First-principles data

[r²SCAN] IrTeO₆(01-12) slab in R-3: work function = 7.2 eV
[r²SCAN] SrF2 in P4/nmm: bulk modulus = 69 GPa; vs measured: SrF2 (fluorite, Fm-3m): bulk modulus 74.5 GPa (low-temperature limit)
[r²SCAN] LiBa3RuNb4O15 in Pmc21 (remark: the magnetic order is undecided): magnetic moment = 0.0 μB per atom
[r²SCAN+rVV10] Nb₂SeS₂ in P-3m1: density = 5.56 g/cm³, energy above competing phases = 247 meV/atom, cohesive energy = 5.49 eV/atom, states at Fermi level = 0.35 per eV per atom
[r²SCAN] Sc₆Ir₂B in Immm: formation energy = -0.7 eV per atom
[r²SCAN] MgCdZnO₃ in P2₁/m: magnetic moment = 0.0 μB per atom
[r²SCAN] InGe₅N₇ in F-43m: bulk modulus = 173 GPa
[r²SCAN+U] NiCoIr₂O₆ in P2₁/m: magnetic moment = 0.0 μB per atom